| formula | case | functional | Sc-N distance (bond to the leaving group) [Å] |
|---|---|---|---|
| first intermediate of Sc–N bond scission in ScF2(H2O)-NHSc(OH)2(H2O) (ScN cluster model) by aqueous HF2⁻ | 3 further explicit waters, etchant at 1 mol/L, a path on which the metal first binds the new group; at this point: with the bond whole and a new group other than water on the metal | B3LYP-D4/C-PCM | 2.276 |